First-principles data

Formula & Symmetry & Theory & ΔE_f [eV/atom] \\
\hline
CO5SbTi & C2/m & r2SCAN+U+rVV10 & -2.03 \\
Pd2HfO5 & P2/m & r²SCAN & -1.65 \\
Ag2NiZr & P-1 & r²SCAN & -0.21 \\
CrVF7 & Cm & r2SCAN+U+rVV10 & -2.69 \\
AlFO2Sr & P2_1/m & r²SCAN & -3.52 \\
C2In3 & P4/mmm & r²SCAN & 0.28 \\
ordered Hg0.5Cd0.5S & P-4m2 & r2SCAN+rVV10 & -0.49 \\
Ag2Cr5V3 & P4/mmm & r²SCAN & 0.21 \\
Fe2MnP3 & Pnma & r²SCAN & -0.47 \\
Ba3YWAs5 & P-1 & r²SCAN & -1.15 \\
F4GaH & P2_1/c & r2SCAN+rVV10 & -2.50 \\
Bi4NiScZn3 & P3 & r2SCAN+rVV10 & -0.19 \\
HfLaMnO5 & P1 & r2SCAN+U & -3.28 \\
GaMgO4Y & Pnma & r²SCAN & -3.00 \\
CoS5Sb2Sr & P2_1 & r²SCAN & -0.74 \\
FeO4Si & C2/c & r2SCAN+U & -2.02 \\